Calculated properties

RuFe2Al3 [P4/mmm], (110) surface, 4.1 Å film / DFT (PBEsol) / specific surface energy 2.18 J m-2
IrCo3Ni2 [P3m1], (11-20) surface, 6.4 Å film / DFT (PBEsol) / specific surface energy 2.81 J m-2
Ag4Cu [C2/c], (110) slab, 8.7 Å thick layer / hybrid DFT (HSE06) (remark: doubtful: it includes the strain energy of another functional's geometry) / specific surface energy 0.94 J m-2
IrRh4 [I4/m], (110) slab, 4.2 Å thick layer / DFT (LDA) (remark: doubtful: it includes the strain energy of another functional's geometry) / specific surface energy 3.50 J m-2
Mn3Ga4 [R-3m], (10-11) slab, 7.1 Å thick layer / DFT (PBEsol) / specific surface energy 1.63 J m-2
La8Ag2Al [C2/m], (010) slab, 7.7 Å thick layer / r2SCAN+SOC (remark: doubtful: it includes the strain energy of another functional's geometry) / specific surface energy 0.85 J m-2
Ge2C [I-4m2], (100) slab, 7.0 Å thick layer / DFT (PBEsol) / specific surface energy 1.26 J m-2
Ta4AlSi [I422], (100) slab, 12.4 Å thick layer / DFT (PBEsol) / specific surface energy 3.07 J m-2
ScIrSn [P-62m], (10-10) slab, 19.5 Å thick layer / DFT (r2SCAN) / specific surface energy 1.59 J m-2
PtPdZn4 [C2/m], (100) surface, 8.1 Å film / HISS (remark: doubtful: it includes the strain energy of another functional's geometry) / specific surface energy 0.98 J m-2
TiSiO4 [P63mc], (10-10) surface, 4.8 Å film / r2SCAN+rVV10 / specific surface energy 1.38 J m-2
cadmium metastannate (CdSnO3) [Pnma], (100) slab, 8.4 Å thick layer / DFT (PBEsol) / specific surface energy 1.22 J m-2